Ca<sub>2</sub>TeI<sub>2</sub> in P-3m1 / r2SCAN+rVV10 / magnetic moment per atom 0.00 μB/atom
TiFe<sub>5</sub>S<sub>8</sub> in R-3m / r2SCAN meta-GGA / magnetic moment per atom 0.16 μB/atom
Al<sub>4</sub>CaNa in R3m / r2SCAN meta-GGA / magnetic moment per atom 0.00 μB/atom
SnGa<sub>2</sub>Na<sub>2</sub>S<sub>6</sub> in I-42d / r2SCAN+rVV10 / magnetic moment per atom 0.00 μB/atom
Sr<sub>3</sub>SbBr<sub>3</sub> in R-3c / HSEsol / magnetic moment per atom 0.00 μB/atom
Cr<sub>2</sub>Li<sub>3</sub>O<sub>5</sub> in P1 / r2SCAN+U (remark: the magnetic order is undecided) / magnetic moment per atom 0.50 μB/atom
VCsF<sub>3</sub> in P6<sub>3</sub>/mmc / r2SCAN+U / magnetic moment per atom 0.00 μB/atom
orthorhombic thulium orthochromite / r2SCAN+U (remark: 4f moments left out) / magnetic moment per atom 0.00 μB/atom